Calculated properties

BaAuZn2Ga [I4mm] | rev-vdW-DF2 | DOS within ~0.2 eV of E_F: 0.539 states/eV per atom